Simulation summary

* the gas-phase dissociative electron attachment e⁻ + InClBr → InBr⁻ + Cl: ωB97M-V//ωB97X-D3(BJ) (remark: not checked against measurements) reaction threshold energy from thermochemistry at 0 K 1.40 eV
* MgO (Fm-3m), Sn migration by the vacancy mechanism, path: the lowest for long-range travel, on Mg's site, paired with a vacancy of Mg, charge 0: r²SCAN (remark: not checked against measurements) lowest principal value of the elastic dipole difference, saddle point minus orientation-averaged ground state (positive = expansive) -5.7 eV, middle eigenvalue of ΔP = P_saddle − ⟨P_ground state⟩, with ⟨ ⟩ the average over orientations (positive for lattice expansion) -5.5 eV, largest principal value of the saddle-point elastic dipole tensor relative to the orientationally averaged ground-state dipole tensor (positive for lattice expansion) 17.5 eV
* surface dissociation step O2(ad) → 2 O(ad) on ruthenium(0001) with a pre-existing oxygen coverage of 11.8 atoms per nm², slab area 1.02 × 10⁻¹⁴ cm² per cell: harmonic transition-state theory on RPBE//rev-vdW-DF2 (remark: any barrier to entering the layer is left out) common logarithm of the reaction probability per surface collision from the gas phase at 300 °C, layer blocking not included -4.2
* (111) surface of silicon with one H atop every top-layer Si atom, etch step (*Si)SiHF2 + HF(g) → *SiH + SiHF3(g) (HF breaking the last Si-Si back bond), periodic surface cell, 1.15 nm² in area: transition-state theory on ωB97M-V//r2SCAN+rVV10 (remark: r2SCAN+rVV10 missed its lab check on barriers) log10 of the pseudo-first-order rate constant in s⁻¹ per free site, from the gas at 1 Torr and 25 °C -18.3, log10 of the pseudo-first-order rate constant in s⁻¹ per free site, from the gas at 1 Torr and 250 °C -9.4, log10 of the pseudo-first-order rate constant in s⁻¹ per free site, from the gas at 1 Torr and 600 °C -4.6, log10(k/s⁻¹) from the adsorbed state at 25 °C -13.0, log10(k/s⁻¹) from the adsorbed state at 250 °C -2.6
* the gas-phase dissociative ionization e⁻ + AlCl2(NHMe) → AlCl2 + NHMe⁺ (rearranged) + 2 e⁻: B2GP-PLYP-D3(BJ)//ωB97X-D3(BJ) (remark: not checked against measurements) reaction threshold energy from thermochemistry at 0 K 10.21 eV
* gas-phase dissociation SiEt(NMe2)2⁻ → SiEt(NMe2) + NMe2⁻: ωB97M-V//ωB97X-D3(BJ) (remark: not checked against measurements) dissociation energy (T = 0 K) 2.73 eV
* aqueous oxidation of the Si-Si bond of SiF-Si across the dimer of a nine-atom cage cut from Si(100) and capped with H (a cluster model of silicon) by HO2⁻, reactants plus 3 explicit H2O, etchant conc. 1 M, multistep oxidative route: r2SCAN-D4/SMD//B3LYP-D4 (remark: this method missed its lab check) free energy of the pre-reaction complex with respect to the isolated reactants at 25 °C 19.3 kJ/mol, first transition-state free energy with respect to infinitely separated reactants (silicon–oxygen bond formation and hydrogen transfer, 25 °C) 31.5 kJ/mol, G(first intermediate, adduct) − G(separated reactants) at 25 °C -17.5 kJ/mol, ΔG(separated reactants → TS2) for Si–Si bond cleavage at 25 °C -0.2 kJ/mol, second-intermediate free energy referenced to the free reactants (bond broken, entering group bonded to the centre, 25 °C) -24.8 kJ/mol, Gibbs energy of the third transition state relative to the separated reactants (Si-O forms, O-O breaks and 2 H transfers, 25 °C) -3.7 kJ/mol
* electron-attachment-induced CO loss from gas-phase Mo(CO)(NH3) giving Mo(NH3)⁻: B2GP-PLYP-D3(BJ)//ωB97X-D3(BJ) (remark: not checked against measurements; spin-contaminated) reaction threshold energy from thermochemistry at 0 K 1.05 eV
* step Ta(C2H5)Br4* + H* → TaBr4* + C2H6* on Al3Ta(110) with Al termination: harmonic transition-state theory on r2SCAN+rVV10//rev-vdW-DF2 (remark: the same calculation in rev-vdW-DF2 missed its lab check on barriers) lg(k_rev/s⁻¹) at 300 °C, site-normalised, unit coverages -5.0
* single Ir adatom on fcc Co(100): r2SCAN+rVV10 (remark: this method missed its lab check on barriers; probably depends on the cell's size) activation energy for adatom exchange with a surface atom 1.806 eV
* monoclinic ZrO2, La_Zr, charge -1, atom: O with 2 Zr at 1.98 to 2.10 Å and 1 La at 2.27 Å, 2.3 Å from the defect: r²SCAN O Bader charge q (ground state) -1.29 e, Δq_Bader(O) relative to the pristine bulk 0.01 e
* amorphous In-Ga-Zn oxide (In:Ga:Zn = 2:1:1), Ga atom (with a share of the trapped electrons; neighbours O at 1.86, 1.93 and 1.97 Å; nearest metal In at 2.76 Å; 3.13 Å from the defect) at interstitial H (charge -1; as a hydroxyl; nearest metals Zn at 2.5 Å, Ga at 2.8 Å, In at 2.8 Å, In at 3.0 Å and In at 3.0 Å): r²SCAN (remark: not checked against measurements; a learned potential made the glass; it may ionize in a larger cell; metals trap two of the electrons, and in HSE06 such forms are almost never as stable as charge +1; without the cell's charged background, about 0.2 eV higher per unit of positive charge; with the core hole its sign may differ) ΔEB(Ga 1s, initial state) with respect to the pristine-film Ga average 0.19 eV, initial-state Ga 1s core-level binding energy shift relative to the same atom in the defect-free structure -0.04 eV